Calculated properties

With r²SCAN, we obtain for Ti substituting for Co at the coincidence interface of Si-terminated CoSi2(111) with Ti(0001) (substituting on the most open Co site, one solute atom per 0.86 nm², matched at 7:12 surface cells, rotated by 10.9°, Ti strained by -2.2% and -2.2%) (remark: not checked against measurements; an idealized interface, with no sites tried inside the Ti; the partner has distorted; holds only for this coverage, and its sign changes in a wider cell; the host has moments that may be an artifact; the interface was relaxed in a higher electronic state) a segregation energy from its most stable form, off the lattice sites beside an empty Co site, in bulk CoSi2 (negative if bound) of 0.24 eV.
Calculations on W replacing Co at the Σ3 (112)[11̄0] symmetrical tilt grain boundary in C1 CoSi₂ (one solute atom per 1.04 nm²) with RPBE (remark: not checked against measurements) yield a segregation energy from its most stable form, off the lattice sites beside an empty Co site, in bulk CoSi2 (negative if bound) (most stable site) of -1.09 eV.
Calculations on substitutional W on the Co site at the coincidence-site interface of Si-terminated CoSi₂(111) and β-Si₃N₄(0001) (one solute atom per 0.49 nm², matched at 4:1 surface cells, rotated by 0°, Si3N4 strained by -1.2% and -1.2%) with PBEsol (remark: not checked against measurements; an idealized interface, with no sites tried inside the Si3N4; depends on the coverage, as the cell is narrow) yield a segregation energy from its most stable form, off the lattice sites beside an empty Co site, in bulk CoSi2 (negative if bound) (most stable site) of -1.00 eV.